Simulation summary

isolated slab with 4 metal-atom layers built from bulk Fm-3m ZrO2 in the (100) orientation, before adsorption | r2SCAN on r2SCAN+rVV10 geometries (remark: not checked against measurements) | energy of the crystal that it was cut from relative to the bulk monoclinic (P21/c) phase: 167.6 meV per cation
amorphous In-Ga-Zn-O (In:Ga:Zn = 1:1:4), Zn atom (bonded to 4 O at 1.96 to 2.01 Å), defect-free quenched configuration #2 | HSE06 on r2SCAN geometries (remark: such values missed their lab check; a learned potential made the glass; the sign means little, as η is near 1) | quadrupole coupling C_Q of ⁶⁷Zn: 13.1 MHz
amorphous Si3N4 with 4.3 × 10¹⁴ F/cm² and 4.3 × 10¹⁴ NH/cm², reaction SiMe3(NMe2) → SiMe3* + NMe2* (opening one of the surface's Si-N bonds; SiMe3(NMe2) = (dimethylamino)trimethylsilane), supercell area 1.16 nm², p_gas = 10 Pa | transition-state theory on rev-vdW-DF2//r2SCAN+rVV10 (remark: this method missed its lab check on sticking probabilities; its edge-sharing tetrahedra may be unusually reactive; one patch of a glass that a learned potential made; the product can fall back, so it assumes a further step that takes 1 s; the saddle covers only part of the step; the slab has a lower form; with estimated vibrations) | log10 of the net rate per site in s⁻¹, ignoring competing reactions (150 °C): -9.0 | log10 of the net rate per site in s⁻¹, ignoring competing reactions (250 °C): -10.4 | log10 of the net rate per site in s⁻¹, ignoring competing reactions (350 °C): -11.4 | log10 of the net rate per site in s⁻¹, ignoring competing reactions (450 °C): -12.0
am-InGaZnO4, In atom (bonded to 6 O; 3.91 Å from the defect) (the higher in coupling of 2 such) at an O vacancy holding one H (charge -1; as H on metal; the missing O was bonded to 2 In and 2 Zn; nearest metals In at 2.0 Å, Zn at 2.0 Å, In at 2.5 Å, Zn at 2.8 Å and Ga at 3.6 Å) | LAK on r2SCAN geometries (remark: such values missed their lab check, which had only other elements; a learned potential made the glass; it may ionize in a larger cell; metals trap two of the electrons, and in HSE06 such forms are almost never as stable as charge +1) | quadrupole coupling C_Q of ¹¹⁵In: 307 MHz
indium gallium oxide (amorphous, 3 In per 1 Ga), In atom (neighbours O at 2.07, 2.10, 2.13, 2.17, 2.19 and 2.37 Å; nearest metal Ga at 3.09 Å; 5.01 Å from the defect) at an O vacancy (charge +1; the missing O was bonded to 3 In and 1 Ga; nearest metals In at 2.1 Å, In at 2.1 Å, Ga at 2.4 Å, In at 2.6 Å and In at 3.6 Å) | r2SCAN (remark: not checked against measurements; a learned potential made the glass; it may ionize in a larger cell; this method's Ga and In couplings were 30 to 70% too small in two measured radicals; the isotropic part lacks core polarization; this form is never the stable one in HSE06) | isotropic ¹¹⁵In hyperfine coupling: 111 MHz | principal ¹¹⁵In hyperfine value (smallest in size): 108 MHz | principal ¹¹⁵In hyperfine value (middle in size): 108 MHz | principal ¹¹⁵In hyperfine value (largest in size): 117 MHz
diffusion of the pair of substitutional Ge and a vacancy on Si sites along the Σ19 (331)[1-10] symmetric tilt grain boundary in diamond-cubic Si, charge 0 | DD-PBE0 (remark: not checked against measurements; not relaxed in its magnetic state; its electronic state is unsure) | segregation energy from the same defect in bulk Si (negative if bound): -0.99 eV
W (space group Im-3m), freestanding (110) thin film (t = 1.12 nm), 5 monolayers | r2SCAN (remark: this method missed its lab check on elements' work functions) | work function: 4.82 eV
substitutional C on the B site (C_B) in freestanding monolayer h-BN | r2SCAN+rVV10 (remark: the electrons may not be bound; the conduction band edge is a weakly bound state; such values missed their lab check) | transition level below conduction band (0/-1): -0.05 eV
rutile TiO2 with 2 Ga for Ti and 1 O vacancy in 8 formula units, lowest arrangement found, (001) film at +2% biaxial strain, space group P1 | r2SCAN+rVV10 (remark: not checked against measurements) | effective coordination number of Ti: 5.5 | largest displacement of Ti from its ideal site: 0.31 Å | largest displacement of O from its ideal site: 0.24 Å
bare Mo(110), N atom (in C8H24N4Ta; bonded to 2 C and Ta; one of 2 alike) of reacted Ta(NMe2)5 (split into C8H24N4Ta (on Mo) and C2H6N (on Mo)), coverage 0.89 per nm² | r2SCAN ΔSCF on r2SCAN+rVV10 geometries (remark: not checked against measurements; other products may be lower) | initial-state part of the N 1s shift (relative to N bonded to 2 C and Ta in gaseous Ta(NMe2)5, the mean over its unlike such atoms, after adding the adsorbate-free surface's work function): 1.53 eV
Gd,Si-codoped polar orthorhombic (Pca2_1) ZrO2 with Gd on 12.5% and Si on 6.25% of the cation sites and compensating vacancies on 3.12% of the O sites, fully relaxed, single Zr26Gd4Si2O62 SQS | PBEsol (remark: not checked against measurements; the polar phase is strongly distorted) | mean optical permittivity: 5.21
the gas-phase reaction GeMe3(nBu) → GeHMe3 + C4H8, C4H8: 1-butene | transition-state theory on CCSD(T)//PBE0-D3(BJ) (remark: not checked against measurements) | log10 of the high-pressure rate constant in s⁻¹ (200 °C): -29.0 | log10 of the high-pressure rate constant in s⁻¹ (300 °C): -21.5 | log10 of the high-pressure rate constant in s⁻¹ (400 °C): -16.3
PtSi (space group Pnma), freestanding [100]-oriented nanowire, 0.64 nm in diameter,, 12 atoms per unit cell, composition Pt6Si6 | r2SCAN (remark: partly reconstructed from the ideal cut) | density of states at the Fermi level (broadened, with the Fermi level inside its gap): 0.0039 states/(eV atom)
Ir(111), with a quarter layer of O in fcc hollows (2×2), reaction Pt(MeCp)Me3 → C9H15Pt* + H* (dissociative adsorption), lateral cell area of 1.02 nm² | transition-state theory on r2SCAN+rVV10 (remark: this method missed its lab check on barriers) | log10 of the rate constant of crossing the barrier in s⁻¹ (from the adsorbed state, 100 °C): 0.9 | log10 of the rate constant of crossing the barrier in s⁻¹ (from the adsorbed state, 200 °C): 3.4 | log10 of the rate constant of crossing the barrier in s⁻¹ (from the adsorbed state, 300 °C): 5.0 | log10 of the rate constant of crossing the barrier in s⁻¹ (from the adsorbed state, 400 °C): 6.2
monoclinic HfO2 (space group P21/c), complex formed by substitutional sulfur on the oxygen site and a vacant oxygen site, charge +2, on the O site with 3 Hf at 2.04 to 2.14 Å, atom: O with 4 Hf at 2.12 to 2.33 Å, 2.3 Å from the defect | PBEsol ΔSCF on r2SCAN geometries (remark: such values missed their lab check) | core-level O 1s binding-energy shift (relative to the same site in the perfect crystal): 0.76 eV | core-level O 1s binding-energy shift (relative to the mean over O's sites in the perfect crystal): 0.99 eV
freestanding HfO2 membrane with (101) faces and 6 cation layers, derived from the tetragonal P42/nmc polymorph, orientation given for a 3.6 × 3.6 × 5.2 Å bulk cell, uncapped, magnesium doping in the second cation plane, 1 Mg in place of Hf with 1 oxygen vacancy per 45 Å² cell | one-shot HSE06 on r2SCAN+rVV10 orbitals and geometries (remark: not checked against measurements; the doped film is only metastable) | solution energy (taking up rock-salt MgO and giving off monoclinic HfO2): 0.189 eV per Mg